Computed values

At the GGA-PBE level, a neutral Hf vacancy in ordered Hf$_{0.5}$Ti$_{0.5}$Si$_{2}$ in Amm2, no. 38 (30-atom simulation cell) shows a density of states within about 0.4 eV of the Fermi energy of 0.273 states/eV per atom.
According to GGA-PBEsol, SrCd in Pm-3m has a density of states within about 0.4 eV of the Fermi energy of 0.709 states/eV per atom.
At the r²SCAN level, a neutral Ta vacancy in TaWS$_{2}$Se$_{2}$ in P$\bar{6}$m2, no. 187 (24-atom simulation cell) shows a density of states within about 0.4 eV of the Fermi energy of 0.359 states/eV per atom.
At the LDA level, a neutral Pt vacancy (site 1 of 3) in ZrPt$_{3}$Si$_{4}$ in Pm, no. 6 (32-atom simulation cell) shows a density of states within about 0.4 eV of the Fermi energy of 0.393 states/eV per atom.
According to GGA-PBE, a neutral Si vacancy (site 1 of 2) in NbSi2C3 in P3m1 (24-atom cell) (remark: doubtful) has a density of states within about 0.4 eV of the Fermi energy of 0.401 states/eV per atom.
At the r²SCAN level, Se substituting for Sb (site 2 of 2) in Ga3AsSb2 in P3m1 (1 in 8) shows a density of states within about 0.4 eV of the Fermi energy of 0.122 states/eV per atom.
According to rSCAN, a neutral Hf interstitial in Hf$_{2}$Zr$_{2}$CN$_{2}$ in R3m, no. 160 (28-atom simulation cell) has a density of states within about 0.4 eV of the Fermi energy of 0.318 states/eV per atom.
According to GGA-PBEsol, a neutral Mo vacancy (site 2 of 2) in ordered W$_{0.25}$Mo$_{0.75}$N in P$\bar{3}$m1, no. 164 (32-atom simulation cell) has a density of states within about 0.4 eV of the Fermi energy of 0.385 states/eV per atom.
According to GGA-PBE, N substituting for C (next to 3 Mo and 3 Nb) in NbWMoC3 in P3m1 (1 in 12) has a density of states within about 0.4 eV of the Fermi energy of 0.333 states/eV per atom.
According to r²SCAN, the (11$\bar{2}$0) face of breithauptite (nickel antimonide) in P6$_{3}$/mmc, no. 194 (t$_{film}$ = 5.9 Å) has a density of states within about 0.4 eV of the Fermi energy of 0.628 states/eV per atom.
At the r²SCAN level, a substitutional C impurity at the N site in WC-type niobium nitride (12.5% C doping, -0.5% biaxial strain in the (0001) plane) (remark: doubtful) shows a density of states within about 0.4 eV of the Fermi energy of 0.232 states/eV per atom.
According to GGA-PBEsol, Ga$_{4}$PbSi in R3m, no. 160 has a density of states within about 0.4 eV of the Fermi energy of 0.425 states/eV per atom.
According to SCAN, Ta$_{3}$WN$_{4}$ in P$\bar{6}$m2, no. 187 has a density of states within about 0.4 eV of the Fermi energy of 0.232 states/eV per atom.
At the r²SCAN level, Cu substituting for Mg in MgMnMo2N4 in P-3m1 (1 in 4) shows a density of states within about 0.4 eV of the Fermi energy of 0.277 states/eV per atom, a spin polarization near the Fermi level of -4.59 % and a maximum site-projected spin moment of 2.495 μ_B.
According to optB88-vdW, ordered Zr$_{0.5}$Ti$_{0.5}$N in P4/mmm, no. 123 has a density of states within about 0.4 eV of the Fermi energy of 0.433 states/eV per atom.
At the GFN1-xTB (tight binding) level, neutral Ge on the Si site in Ge$_{2}$SiC in P$\bar{4}$m2, no. 115 (32-atom simulation cell) shows a density of states within about 0.4 eV of the Fermi energy of 0.139 states/eV per atom.